Computed values

PET-OMAD-S (machine-learned potential) predicts that Ga5Sb2AsS3 (Pmm2) (remark: without LO-TO splitting) has a top zone-centre optical mode of 402 cm^-1. HSE predicts that TiV2Mo (No. 225) has an average volume per atom of 14.4 Å3/atom.